## aqueous Si-N scission with the HF/H3O⁺ pair as the etchant (SiF3-NHBH2 cluster for SiBN), 3 extra explicit H2O, [preassociated etchant] = 1 M, associative mechanism
ωB97M-V/SMD//B3LYP-D4 results
remark: this method missed its lab check; ωB97M-V's Si-N barriers are far below those from measured etch rates
ΔG‡ component at 25 °C from the electronic energy in vacuum: 29.5 kJ/mol
continuum solvation contribution to ΔG‡ at 25 °C: -41.0 kJ/mol
ZPE correction to the activation free energy at 25 °C: 12.3 kJ/mol
ΔH‡_thermal (25 °C, excl. ZPE): -1.1 kJ/mol
entropic component of the activation free energy (−TΔS, 25 °C): 56.9 kJ/mol

## rutile TiO2 (#136), Mg–vacancy defect pair (Mg_{Ti}–v_{O}), charge +1, spin 1/2, about C1 symmetry, nucleus: Ti with 6 O at 1.86 to 2.04 Å, 4.51 Å from the atom with the most spin
r2SCAN on HSE06 geometries results
remark: this charge is never the stable one
⁴⁷Ti quadrupolar coupling constant: -21.5 MHz
∫(ρ↑ − ρ↓) dV over the atom's Voronoi cell: 0.000 electrons